First-principles data

r2SCAN+rVV10 predicts that a neutral Sb atom on Ge's site in clean Ge(111) 2×2 surface with Ge adatoms (slab model with a 1.66 nm² lateral cell) (remark: this method missed its lab check) has a segregation energy from the sixth atomic layer to an adatom's place (negative if favourable) of -1.09 eV, a segregation energy from the sixth atomic layer to the top atomic layer (a site that bears an adatom) (negative if favourable) of -0.93 eV, a segregation energy from the sixth atomic layer to the top atomic layer (a threefold site) (negative if favourable) of -1.16 eV and a segregation energy from the sixth atomic layer to the third atomic layer (negative if favourable) of -0.32 eV.